First-principles data

When a (0 0 1)-oriented surface of Pt3Ge2Si2 (C2/m, No. 12) (film 14.9 angstroms in thickness) is calculated with r²SCAN, the density of states within about 0.2 eV of the Fermi level is 0.365 states/eV per atom.

When the (001) surface of Sc6Ru5Sn (Immm) (20.3 Å film) is calculated with GGA-PBEsol, the density of states within about 0.2 eV of the Fermi level is 0.660 states/eV per atom.

We ran GGA-PBEsol on a (1 1 0)-oriented surface of Pt5Ag4 (I4/mmm, No. 139) (film 12.0 angstroms in thickness) and found that its density of states within about 0.2 eV of the Fermi level is 0.856 states/eV per atom.

We ran r2SCAN+SOC on a (1 1 0)-oriented surface of La2AuGe (Fm-3m, No. 225) (film 5.3 angstroms in thickness) (remark: doubtful) and found that its density of states within about 0.2 eV of the Fermi level is 1.058 states/eV per atom.

We ran AM05 on a (1 1 0)-oriented surface of LaZnSi (I4_1md, No. 109) (film 6.0 angstroms in thickness) and found that its density of states within about 0.2 eV of the Fermi level is 0.649 states/eV per atom.

When Pd2CuIn (I4/mmm, No. 139) is calculated with optB88-vdW, the density of states within about 0.2 eV of the Fermi level is 0.246 states/eV per atom and the mean Fermi velocity is 10.25 10⁵ m/s.

We ran SOGGA on CoPd3Ni4 (I4/mmm, No. 139) and found that its density of states within about 0.2 eV of the Fermi level is 1.434 states/eV per atom, its spin polarisation near the Fermi level is -73.27 % and its largest spin moment on one atom is 1.956 μB.

When ZrNi2Sn (P6_3/mmc, No. 194) is calculated with HISS, the density of states within about 0.2 eV of the Fermi level is 0.494 states/eV per atom.

We ran PBEsol+SOC on a (0 1 0)-oriented surface of Ce2Ni2Sn (Immm, No. 71) (film 11.5 angstroms in thickness) and found that its density of states within about 0.2 eV of the Fermi level is 2.327 states/eV per atom, its largest spin moment on one atom is 0.608 μB and its largest orbital moment on one atom, in size is 0.275 μB.

We ran PBEsol+U on a (110) slab of Cs2TlMnCl6 (ca. 8 Å thick, in the ordered crystal's own setting, outermost Cl sites occupied by I) and found that its density of states within about 0.2 eV of the Fermi level is 0.220 states/eV per atom, its spin polarisation near the Fermi level is 26.86 % and its largest spin moment on one atom is 4.338 μB.

We ran GGA-PBEsol on the (101) surface of NiAuSn4 (P4/mmm) (14.9 Å film) (remark: doubtful) and found that its density of states within about 0.2 eV of the Fermi level is 0.500 states/eV per atom.

When the (010) surface of Ca3Zn2Si4 (C2/m) (6.1 Å film) is calculated with r²SCAN (remark: doubtful: the cell's symmetry or starting geometry may have kept it from a lower structure), the density of states within about 0.2 eV of the Fermi level is 0.377 states/eV per atom.

When a (1 1 0)-oriented surface of Ta2CN (Cmc2_1, No. 36) (film 8.2 angstroms in thickness) is calculated with rev-vdW-DF2, the density of states within about 0.2 eV of the Fermi level is 0.431 states/eV per atom.

We ran r2SCAN+D3(BJ)+SOC on a (1 1 0)-oriented surface of Ag3Cu2 (P4mm, No. 99) (film 8.1 angstroms in thickness) (remark: doubtful) and found that its density of states within about 0.2 eV of the Fermi level is 0.322 states/eV per atom.

We ran HSEsol on a (1 0 1)-oriented surface of tungsten digermanide (I4/mmm, No. 139) (film 15.3 angstroms in thickness) and found that its density of states within about 0.2 eV of the Fermi level is 0.321 states/eV per atom.

When a (0 0 1)-oriented surface of Y2NiAl4Si2 (I4/mmm, No. 139) (film 9.5 angstroms in thickness) is calculated with LDA, the density of states within about 0.2 eV of the Fermi level is 0.692 states/eV per atom.

When the (11-20) surface of CoPd2Ni (R3m) (5.3 Å film) is calculated with LDA, the density of states within about 0.2 eV of the Fermi level is 1.520 states/eV per atom, the spin polarisation near the Fermi level is -77.21 % and the largest spin moment on one atom is 2.041 μB.

When a (10-10)-oriented surface of Ta3W4Mo2 (P-3m1, No. 164) (film 7.8 angstroms in thickness) is calculated with HSE06, the density of states within about 0.2 eV of the Fermi level is 0.660 states/eV per atom.

When LuCuAl (P-62m, No. 189) is calculated with r2SCAN+SOC (remark: doubtful), the density of states within about 0.2 eV of the Fermi level is 0.414 states/eV per atom.

We ran optB88-vdW on a (11-20)-oriented surface of La2IrAg (R-3m, No. 166) (film 12.6 angstroms in thickness) and found that its density of states within about 0.2 eV of the Fermi level is 0.572 states/eV per atom.

When a (0 1 0)-oriented surface of HfNb2Sn (P2_1/m, No. 11) (film 7.2 angstroms in thickness) is calculated with HSE06, the density of states within about 0.2 eV of the Fermi level is 0.853 states/eV per atom.

When a (1 0 0)-oriented surface of Co3Al2B2 (Cmmm, No. 65) (film 4.4 angstroms in thickness) is calculated with BEEF-vdW, the density of states within about 0.2 eV of the Fermi level is 0.849 states/eV per atom, the spin polarisation near the Fermi level is -29.26 % and the largest spin moment on one atom is 1.200 μB.

When TiNiAg (I4mm, No. 107) is calculated with r²SCAN, the density of states within about 0.2 eV of the Fermi level is 0.389 states/eV per atom and the mean Fermi velocity is 4.118 10⁵ m/s.

We ran LDA on a (1 1 0)-oriented surface of PdNiZnIn (F-43m, No. 216) (film 6.5 angstroms in thickness) and found that its density of states within about 0.2 eV of the Fermi level is 0.518 states/eV per atom.

We ran r2SCAN+SOC on a nanosheet of SnSb3Te6 (Cm, No. 8) (number of layers: 1) and found that its density of states within about 0.2 eV of the Fermi level is 0.370 states/eV per atom.

We ran r²SCAN on a (11-20)-oriented surface of Ir2RhCo3 (P3m1, No. 156) (film 3.9 angstroms in thickness) and found that its density of states within about 0.2 eV of the Fermi level is 0.997 states/eV per atom, its spin polarisation near the Fermi level is -24.59 % and its largest spin moment on one atom is 2.166 μB.

When a (1 0 0)-oriented surface of NiAu (P4/nmm, No. 129) (film 11.3 angstroms in thickness) is calculated with HSE06 (remark: doubtful: the cells may be in different spin or electronic states, so their differences needn't come from the stated change), the density of states within about 0.2 eV of the Fermi level is 0.250 states/eV per atom, the spin polarisation near the Fermi level is -10.79 % and the largest spin moment on one atom is 1.018 μB.

When a (10-11)-oriented surface of Ta6V7 (R-3m, No. 166) (film 8.5 angstroms in thickness) is calculated with r²SCAN, the density of states within about 0.2 eV of the Fermi level is 1.145 states/eV per atom.

When a (11-20)-oriented surface of BaCaIrGa (R3m, No. 160) (film 8.6 angstroms in thickness) is calculated with SOGGA, the density of states within about 0.2 eV of the Fermi level is 0.656 states/eV per atom.

When a (1 0 1)-oriented surface of InGa2Sn (P4/nmm, No. 129) (film 4.1 angstroms in thickness) is calculated with HSE06 (remark: doubtful), the density of states within about 0.2 eV of the Fermi level is 0.451 states/eV per atom.

We ran GGA-PBEsol on the (11-20) surface of Ag4CuIn (P3m1) (8.8 Å film) (remark: doubtful) and found that its density of states within about 0.2 eV of the Fermi level is 0.403 states/eV per atom.

We ran GGA-PBEsol on a (11-20) film of NaTiS2 (about 10 Å thick, with Li for the outermost Na) (remark: doubtful: the cells may be in different spin or electronic states, so their differences needn't come from the stated change) and found that its density of states within about 0.2 eV of the Fermi level is 0.526 states/eV per atom.